Calculated properties

Formula  System  Functional  Remark  Lowest phonon scattering resonance frequency (sharp or broad) from phase-shift analysis [THz]
4H-SiC  Fe interstitial, polytype 4H, total charge Q = -2  HSE06 (partly with r2SCAN force constants) + T-matrix  not checked against measurements; the defect's scattering is probably a little low; a charged defect's resonance can depend on the cell's size; from a small supercell, whose images affect the defect strongly  7.2